Crystal & Case & Functional & Remark & Thermochemical threshold energy at 0 K [eV] \\
\hline
gas-phase ion-pair formation e⁻ + VO(OEt)3 → V(OEt)3⁺ + O⁻ + e⁻ & - & r²SCAN-D4//ωB97X-D3(BJ) & not checked against measurements & 11.31 \\
gas-phase dissociative electron attachment e⁻ + NbPhCl4 → NbCl4⁻ + Ph & - & PBE0-D3(BJ)//ωB97X-D3(BJ) & not checked against measurements & -0.48 \\
gas-phase dissociative ionization e⁻ + Se(NH2)(OtBu) → Se(NH2)⁺ + OtBu + 2 e⁻ & - & ωB97M-V//ωB97X-D3(BJ) & not checked against measurements; spin-contaminated & 10.79 \\
gas-phase dissociative ionization e⁻ + LaH(NEtMe)2 → LaH(NEtMe)⁺ (rearranged) + NEtMe + 2 e⁻ & - & ωB97M-V//ωB97X-D3(BJ) & not checked against measurements & 8.48 \\
gas-phase dissociative electron attachment e⁻ + MnCp(CO)2(CNMe) → MnCp(CO)2⁻ + CNMe & CNMe: methyl isocyanide & r²SCAN-D4//ωB97X-D3(BJ) & not checked against measurements; the double hybrid and the other functionals disagree & 0.74 \\
the gas-phase dissociative ionization e⁻ + Zn(dmp)2 → Zn(dmp)⁺ + dmp + 2 e⁻ & dmp: 3-dimethylaminopropyl & r²SCAN-D4//ωB97X-D3(BJ) & not checked against measurements & 8.82 \\
gas-phase dissociative ionization e⁻ + ZnH(SMe) → ZnH + SMe⁺ (rearranged) + 2 e⁻ & - & PBE0-D3(BJ)//ωB97X-D3(BJ) & not checked against measurements & 11.27 \\
TiCl₄⁻ formation by DEA to TiCl₄(py) with loss of pyridine in the gas phase & py: pyridine & r²SCAN-D4//ωB97X-D3(BJ) & not checked against measurements & -1.80 \\
gas-phase dissociative electron attachment e⁻ + Co(NMe2)2 → Co(NMe2) + NMe2⁻ & - & CCSD(T)//ωB97X-D3(BJ) & not checked against measurements; a ground state's spin is unsure & 2.64 \\
the gas-phase dissociative ionization e⁻ + Mn(CF3)(CO)4 → Mn(CO)4 + CF3⁺ + 2 e⁻ & - & PBE0-D3(BJ)//ωB97X-D3(BJ) & not checked against measurements; a ground state's spin is unsure & 11.53 \\
gas-phase dissociative electron attachment e⁻ + IrCp(CO)(thf) → Ir(CO)(thf)⁻ + Cp & thf: tetrahydrofuran & ωB97M-V//ωB97X-D3(BJ) & not checked against measurements & 2.58 \\
gas-phase dissociative ionization e⁻ + Zr(SiMe3)(OMe)3 → Zr(OMe)3⁺ + SiMe3 + 2 e⁻ & - & B2GP-PLYP-D3(BJ)//ωB97X-D3(BJ) & not checked against measurements & 8.42 \\
electron-induced fragmentation of Mn(OH)(acac) vapor into Mn(OH)⁺ + acac + 2 e⁻ & acac: acetylacetonato & r²SCAN-D4//ωB97X-D3(BJ) & not checked against measurements & 11.88 \\
gas-phase ion-pair formation e⁻ + AlMe(acac) → Al(acac)⁺ + CH3⁻ + e⁻ & acac: acetylacetonato & CCSD(T)//ωB97X-D3(BJ) & not checked against measurements & 8.66 \\
gas-phase ion-pair formation e⁻ + MoO2H(iPr-amd) → Mo(O)H(iPr-amd)⁺ + O⁻ + e⁻ & iPr-amd: N,N'-diisopropylacetamidinato & ωB97M-V//ωB97X-D3(BJ) & not checked against measurements & 11.21 \\
the gas-phase dissociative ionization e⁻ + Te(SMe)2 → Te(SMe) + SMe⁺ (rearranged) + 2 e⁻ & - & ωB97M-V//ωB97X-D3(BJ) & not checked against measurements & 9.95 \\